First-principles data

[r²SCAN+rVV10] Mn2VSbTe2 in Cmcm: ρ = 6.58 g/cm^3, E_hull (compound itself excluded from the hull) = 65 meV/atom, atomisation energy per atom = 3.67 eV per atom, N(E_F) = 0.37 per eV per atom
[DFT-r2SCAN] Sc2Co2In in P4/mbm, (100) surface: workfunction = 3.4 eV
[DFT-r2SCAN] orthorhombic FeN₅Sr₂Ti₂ in Immm, (001)-oriented surface: surface energy γ = 1.1 J/m^2
[DFT-HSE06] K2RuTaO6 in Cmmm: calculated energy band gap = 2.2 eV
[DFT-r2SCAN] tetragonal LiMnP in P4/nmm: ρ = 3.14 g/cm^3, atomisation energy per atom = 3.50 eV per atom [observed: density = 3.05 g/cm³ (LiMnP type, measured density)]
[DFT-HSE06] CoIr2Te4 in Fd-3m: E_f = -0.4 eV per atom
[r²SCAN+rVV10] HgNbSe3 in P1: calculated energy band gap = 0.1 eV
[r²SCAN+DMFT on the frontier bands at 600 K, paramagnetic] monoclinic O₂V in P2₁/c, bands: r2scan, kelvin: 600: persistent on-site moment m_loc with the frontier bands treated in DMFT = 1 μ_B